Computed values

tetragonal P42/nmc ZrO₂ with Ge substituting 6.25% of the cations, epitaxial constraint: polar phase (111), biaxial strain +3%, orientation of lowest energy for this phase, 1 SQS, Zr₃₀Ge₂O₆₄ by r2SCAN+rVV10 (remark: the tetragonal cell is distorted, and is tetragonal only on average) → average Born effective charge of Ge 3.91 e, average Born effective charge of Zr 5.36 e, average Born effective charge of O -2.63 e